{"formula": "fluorine incorporated in place of oxygen in the amorphous InGaZnO4 network", "case": "at an O site originally bonded to Ga at 1.93 Å, Zn at 1.95 Å, Ga at 1.97 Å, Fermi level at the conduction band minimum, against ½F2 and ½O2", "xc": "r2SCAN", "remark": "a learned potential made the glass; not checked against measurements; one site in one model; includes a lasting rearrangement of the glass", "formation energy (charge -1) [eV]": 0.47}
{"formula": "gaseous Pt(O2CH)", "case": "name: (formato)platinum", "xc": "binary-encounter-Bethe (BEB) theory on Hartree-Fock orbitals with an ωB97M-V threshold", "remark": "not checked against measurements; its ionization threshold is unsure; Hartree-Fock's electronic state may differ from DFT's", "electron-impact ionization rate coefficient (Maxwellian electrons, kT = 2 eV) [m³/s]": 2.4e-16, "electron-impact ionization rate coefficient (Maxwellian electrons, kT = 3 eV) [m³/s]": 2e-15, "electron-impact ionization rate coefficient (Maxwellian electrons, kT = 5 eV) [m³/s]": 1.3e-14, "electron-impact ionization rate coefficient (Maxwellian electrons, kT = 10 eV) [m³/s]": 7.1e-14}